Simulation summary

Within r2SCAN + spin-orbit coupling, electrons in Cu2Se2SiTe2Zn (C2, #5) (remark: The undoped crystal's own electrons and holes change the coefficient by 10 μV/K or more up to 10¹⁸ per cm³ at 900 K, and the second set's often at heavier doping and lower temperature too. Those values hang on the gap, and on giving electrons and holes the same relaxation time. r2SCAN usually makes a gap too narrow. HSE06 gives these bands a gap of 1.24 eV) is found to have a thermopower S with 1e+18 carriers/cm³ at 600 K of -435 μV K⁻¹, a thermopower S with 1e+19 carriers/cm³ at 600 K of -260 μV K⁻¹ and a thermopower S with 1e+20 carriers/cm³ at 600 K of -124 μV K⁻¹.

Within HSE06 + spin-orbit coupling, holes in protoenstatite (MgO3Si) is found to have a thermopower S with 1e+18 carriers/cm³ at 600 K of 756 μV K⁻¹, a thermopower S with 1e+19 carriers/cm³ at 600 K of 558 μV K⁻¹, a thermopower S with 1e+20 carriers/cm³ at 600 K of 359 μV K⁻¹ and a thermopower S with 1e+21 carriers/cm³ at 600 K of 162 μV K⁻¹.

Within r2SCAN + spin-orbit coupling, electrons in kesterite Cu2ZnSnSe4 (I-4) (remark: The undoped crystal's own electrons and holes change the coefficient by 10 μV/K or more up to 10¹⁸ per cm³ at 300 K, up to 10¹⁹ at 600 K and up to 10¹⁹ at 900 K, and the second set's often at heavier doping and lower temperature too. Those values hang on the gap, and on giving electrons and holes the same relaxation time. r2SCAN usually makes a gap too narrow. HSE06 gives these bands a gap of 0.75 eV) is found to have a thermopower S with 1e+18 carriers/cm³ at 600 K of -89 μV K⁻¹, a thermopower S with 1e+19 carriers/cm³ at 600 K of -122 μV K⁻¹ and a thermopower S with 1e+20 carriers/cm³ at 600 K of -109 μV K⁻¹.

Within HSE06 + spin-orbit coupling, holes in Mg3O4Zn (Cmmm, #65) is found to have a thermopower S with 1e+18 carriers/cm³ at 600 K of 914 μV K⁻¹, a thermopower S with 1e+19 carriers/cm³ at 600 K of 716 μV K⁻¹, a thermopower S with 1e+20 carriers/cm³ at 600 K of 518 μV K⁻¹ and a thermopower S with 1e+21 carriers/cm³ at 600 K of 318 μV K⁻¹.